First-principles data

Calculations on the reaction C8H11O2Si* + H2O → C8H12O3Si + H* at a full inhibitor layer of trimethoxy(phenyl)silane (bound by SiPh(OMe)3 + H* → SiC8H11O2* + CH4O; 2.5 per nm²) on amorphous HfO<sub>2</sub> with 6.7×10¹⁴ OH/cm² (1.19 nm² cell) with ωB97M-V//r2SCAN+rVV10 (remark: r2SCAN+rVV10 missed its lab check on layers' densities and losses; a higher saddle may lie on the way; one patch of a glass that a learned potential made) yield an activation barrier from the adsorbed state of 1.80 eV and an apparent barrier (transition state vs. separated reactants) of 0.99 eV.